formula & case & method & remark & result \\
\hline
a free-standing (110) film of 6 cation layers cut from rutile (P42/mnm) GeO2 & 2×1 cell, bare, doped with 2 N for O and 1 O vacancy per 36 Å² cell, dopants in the outermost cation layer & r²SCAN+rVV10 & not checked against measurements & average number of cations bonded to N 3; average N bond length 1.870 Å; mean net atomic charge of N from Bader analysis -1.50 e; minimum N–N separation 3.60 Å; shortest N–V_O distance 2.60 Å; mean bond-vector change far from the dopant atoms 0.00 Å \\
a free-standing (010) film of 6 cation layers cut from polar orthorhombic (Pca21) Hf0.5Zr0.5O2 & polar axis c, Hf and Zr in alternate planes, 2×1 cell, bare, doped with 2 N for O and 1 O vacancy per 53 Å² cell, dopants in the middle layers & r²SCAN+rVV10 & not checked against measurements; the doped film is only metastable & average number of cations bonded to N 4; average N bond length 2.140 Å; mean net atomic charge of N from Bader analysis -1.65 e; minimum N–N separation 3.55 Å; shortest N–V_O distance 3.91 Å; mean bond-vector change far from the dopant atoms 0.10 Å \\
a free-standing (101) film of 6 cation layers cut from tetragonal (P42/nmc) HfO2 & indexed on a 3.6 × 3.6 × 5.2 Å cell, with 2 H2O taken up on each face, doped with 2 N for O and 1 O vacancy per 45 Å² cell, dopants in the outermost cation layer at the face with the lower vacuum level before doping & r²SCAN+rVV10 & not checked against measurements; the doped film is only metastable & average number of cations bonded to N 4; average N bond length 2.110 Å; mean net atomic charge of N from Bader analysis -1.69 e; mean number of cations bound to NH3 1; mean bond length of NH3 2.31 Å; mean Bader charge of NH3 0.08 e \\
substrate-free ZrO2 film 6 cation layers thick, cut parallel to the (-111) plane of the monoclinic P21/c crystal & with 2 H2O taken up on each face, doped with 2 N for O and 1 O vacancy per 44 Å² cell, dopants in the middle layers & r²SCAN+rVV10 & not checked against measurements & average number of cations bonded to N 4; average N bond length 2.140 Å; mean net atomic charge of N from Bader analysis -1.69 e; shortest distance from O vacancy to N 2.24 Å; minimum N–N separation 3.71 Å; mean bond-vector change far from the dopant atoms 0.03 Å \\